| Crystal | Case | Theory | Remark | Result |
|---|---|---|---|---|
| reaction Ir(EtCp)(cod)* → Ir(cyclo[C(CHCH3)CHCHCHCH])(cod)* + H* on Ir(111) precovered with 1.2 (EtCp) per nm² | 1.61 nm² cell, cod: 1,5-cyclooctadiene | rev-vdW-DF2 | this method missed its lab check on clean surfaces' barriers; the barrier may be too high, as the path starts above the reactants' lowest state; any barrier to entering the layer is left out | energy of the transition state relative to the gas-phase reactant -0.39 eV |
| bimolecular oxidative-addition reaction between Ru(CO)3(g) and SiH2Cl2(g) producing Ru(SiH2Cl)Cl(CO)3(g) | - | ωB97X-D3(BJ) | - | Si-Cl distance (broken bond, in the product) 3.63 Å; Si-Cl Mayer bond order (broken bond, in the product) 0.00; Ru-Si distance (new bond in the product) 2.30 Å; Ru-Si Mayer bond order (new bond in the product) 1.03; Ru-Cl distance (new bond in the product) 2.32 Å; Ru-Cl Mayer bond order (new bond in the product) 0.91 |
| free-standing InSe monolayer with N at the Se site | - | r2SCAN+rVV10 | such values missed their lab check | transition level above valence band (+1/0) -0.23 eV; transition level below conduction band (+1/0) 2.30 eV; transition level relative to the vacuum level (+1/0) -6.50 eV; transition level above valence band (0/-1) 1.17 eV; transition level below conduction band (0/-1) 0.90 eV; transition level relative to the vacuum level (0/-1) -5.10 eV |
| Ni cluster with 6 atoms on Co(0001) | lowest heaped or upright form | RPBE | - | shortest Ni-Ni distance within the cluster 2.30 Å; shortest distance to a surface Co atom 2.34 Å; net Bader charge on the cluster -0.20 e; net Hirshfeld spin moment on the cluster 5.0 μB; adhesion energy against the free cluster frozen in this shape (positive if bound) 9.07 eV |
| one Na atom on a free-standing InSe monolayer missing one Se atom from its upper face | - | RPBE on r2SCAN+rVV10 geometries | not checked against measurements | barrier to pass through the sheet from where it lands (from above) 2.08 eV; barrier to pass through the sheet from where it lands (from below) 2.35 eV |
| clean NiO(100) | reaction Ni(HCOO)* + HCOOH(g) → Ni(HCOO)2* + H* (on O) at a top Ni atom (originally bonded to 5 O), 1.38 nm² cell | RPBE//r2SCAN+rVV10 | not checked against measurements | reaction energy of the ligand's uptake 0.05 eV |
| the aqueous oxidation of the Si-H bond of SiH(GeH3)F-H (a cluster model of SiGe) by HO2⁻ | 3 further explicit waters, etchant at 1 mol/L, multistep oxidation | LC-ωPBE-D3(BJ)/SMD//B3LYP-D4 | this method missed its lab check; the change with temperature is unreliable | log10 of the Eyring rate per bond in s⁻¹ (80 °C, 1 mol/L of etchant) -0.8 |
| zinc-blende ZnSe | As(i), with the pure elements as reservoirs | r2SCAN with HSE06 band edges | a lower state may be missing; not checked against measurements | formation energy with Fermi level in mid gap 3.52 eV; most stable charge with Fermi level in mid gap 1 e |
| amorphous Si3N4 with 4.3 NH2 and 4.3 NH per nm² | Hf(NO3)4 adsorbed on a full inhibitor layer of acetylacetone (enol) (bound by Hacac + NH2* → C5H7O2* + NH3; 3.4 per nm²), less one molecule per cell,, 1.16 nm² cell | ωB97M-V//r2SCAN+rVV10 | not checked against measurements; one patch of a glass that a learned potential made; the slab has a lower form | molecular adsorption energy (negative if bound) -1.67 eV |
| Cl2 on the wurtzite ZnO(10-10) facet, hydroxylated with 3.0 terminal and 3.0 bridging OH per nm² and carrying 3.0 H2O per nm² | coverage 0.75 per nm², intact | r2SCAN+rVV10 | - | shortest bond from adsorbate Cl to surface O 2.26 Å; shortest hydrogen bond (O-H···Cl, from the surface's H to the acceptor) 2.17 Å; largest change in Cl-Cl bond length on adsorption 0.133 Å |
| cleavage of the SnBr2–H bond in gas-phase SnHBr2 | - | CCSD(T)//ωB97X-D3(BJ) | not checked against measurements | bond dissociation energy at 0 K 1.06 eV |
| gaseous GaH3(C2H4) | name: (ethylene)trihydridogallium | ωB97M-V//ωB97X-D3(BJ) | - | change in the cation's energy on relaxing from the neutral's geometry (the cation is rearranged) -2.60 eV |
| bimolecular gas-phase exchange Rh(CH2CHCH2)(CO)2 + Al(CH3)3 → Rh(CH3)(CO)2 + Al(CH2CHCH2)(CH3)2 | - | ωB97M-V//ωB97X-D3(BJ) | - | Eckart tunneling factor at the highest transition state (100 °C) 1; Eckart tunneling factor at the highest transition state (200 °C) 1; Eckart tunneling factor at the highest transition state (300 °C) 1; Eckart tunneling factor at the highest transition state (400 °C) 1 |
| cobalt interstitial in amorphous GeSe2 | charge -1, Fermi level at mid-gap, mean over cells' lowest sites | PBEsol on r2SCAN geometries | not checked against measurements; a learned potential made the glass; the guest binds to a flaw of the glass in some cells; charge or spin leaves the guest in some cells; this method may prefer other sites | solution energy (against bulk Co) 0.25 eV; solution energy (against a free Co atom) -5.57 eV |
| Bi solute atom at the [1-10]-axis Σ11 symmetric tilt CSL boundary on the (113) plane of fcc Cu | substituting for Cu 2.2 Å from the boundary plane, one solute atom per 0.85 nm² | DFT-r2SCAN | this method missed its lab check | segregation energy from a substitutional site in bulk Cu (negative if bound) -0.19 eV |
| alpha-quartz SiO2 | Al(Si), in its lowest form at each charge | DFT-HSE06 | not checked against measurements | transition level above valence band (0/-1) 1.31 eV; pressure coefficient of the transition level's height above the valence band (0/-1) 9 meV/GPa; pressure coefficient of the transition level's depth below the conduction band (0/-1) 96 meV/GPa |